Simulation summary

bare W(100), one impact of a neutral 25 eV He atom, incident along the normal, on a line that passes 1.81 Å from W at the top and 1.89 Å from W at the top, slab at 0 K by r2SCAN molecular dynamics (remark: not checked against measurements; one trajectory, not a mean) -> number of slab bonds broken and not re-formed between the remaining atoms after relaxation 6, number of new bonds in the slab between the atoms that remain, after relaxing 1
Cl-covered monoclinic HfO$_{2}$($\bar{1}$11) with 2.3 terminal (on-top) and 6.9 bridging Cl per nm², one impact of a neutral 15 eV Ar atom, incident along the normal, aimed at a point 0.1 Å from the highest Hf atom, on a line that passes 0.10 Å from Hf at the top and 1.27 Å from O 1.5 Å below the top, slab at 0 K by r2SCAN molecular dynamics (remark: not checked against measurements; one trajectory, not a mean) -> number of target bonds broken and not re-formed 0.00